Calculated properties

orthorhombic magnesium oxide (MgO) (No. 72), As_{O} center (site 2 of 3), 1 in 24 / CAM-B3LYP / computed gap between filled and empty levels: 4.577 eV / net spin moment of the cell: 1 μB / largest spin moment on one atom: 0.407 μB
rock-salt indium nitride, F_{N} center, 6.25% F / PBEsol / computed gap between filled and empty levels: 0.000 eV
trigonal Cd3 Mg3 S2 Se4 (No. 156), Sb_{Cd} center (next to 3 S and 1 Se), 1 in 12 / HSE06 / computed gap between filled and empty levels: 1.012 eV / net spin moment of the cell: 1 μB / largest spin moment on one atom: 0.374 μB
delafossite silver indium oxide, Ir_{In} center, 1 in 7 / HISS / computed gap between filled and empty levels: 1.944 eV
rhombohedral Al3 In2 P3 Sb2 (No. 160), Cd_{In} center (next to 1 P and 3 Sb), 1 in 8 / r2SCAN+D3(BJ)-ATM (remark: doubtful: the moment doesn't fit the electron count, so bands are partly filled on this k-mesh) / computed gap between filled and empty levels: 0.000 eV
cubic iron(II) fluoride (FeF2) (No. 205) / r2SCAN+rVV10 / computed gap between filled and empty levels: 0.000 eV
orthorhombic Ca1 Mn1 Se3 Sr1 (No. 63), Fe_{Mn} center, 1 in 6 / PBEsol (remark: not the ground state) / computed gap between filled and empty levels: 0.145 eV
hexagonal Mo2 S8 Sn1 W1 (No. 187), N_{S} center (site 1 of 4), 1 in 24 / r2SCAN+D3(BJ) / computed gap between filled and empty levels: 0.000 eV